DFT results

Within HSE06 at r2SCAN's lattice, the germanium–carbon complex (Ge_Zr–C_O) in monoclinic ZrO2 (P21/c) (charge +2, at a 3-fold site of O, C1 symmetry, local vibrational mode: the highest of 2, mainly a stretch of O-C) (remark: its lab check passed, but had no case like this) is found to have a mode frequency (harmonic) of 1485 cm^-1.
The band of the rock of CH3 bonded to C (mixed with the antisymmetric Hf-O stretch of O bonded to C and Hf; the 4th highest in wavenumber of 5 such; one mode per cell) at the reacting site after the step O-H* + Hf(OiPr)4 → O-Hf(OiPr)3* + iPrOH on SiO2(101) (α-cristobalite, 4.9 single silanols/nm²) (1.6 nm² cell) was studied in PBEsol (remark: such values missed their lab check in r2SCAN+rVV10; another conformer than in r2SCAN+rVV10; the product may have lower forms), where its harmonic normal-mode frequency equals 533 cm^-1.
The band of the antisymmetric C-H stretch of CH3 bonded to Ga (4 modes per cell) at the reacting site after the step Ga(CH3)3(g) → Ga(CH3)2* + CH3* (at two bonded surface atoms (bare Si and bare Si)) on Si(110) covered with hydrogen except at the reacting site (1.3 nm² cell) was studied in rev-vdW-DF2 (remark: the product may have lower forms), where its harmonic vibrational frequency (intensity-weighted average) equals 3019 cm^-1.
The band of the rock of NH2 bonded to Si (the 3rd highest in wavenumber of 3 such; one mode per cell) at the reacting site after the step N-HfCl(NH2)2* + NH3 → N-Hf(NH2)3* + HCl (earlier: HfCl4 binds at N-H and loses Cl as HCl, then NH3 replaces the grafted group's Cl with NH2, releasing HCl (twice)) on β-phase Si3N4 (0001) surface with areal densities of 6.0 NH2/nm² and 6.0 NH/nm² (1.5 nm² cell) was studied in PBEsol (remark: such values missed their lab check in r2SCAN+rVV10; the product may have lower forms; less sure, as it couples to atoms that were held), where its harmonic normal-mode frequency equals 854 cm^-1.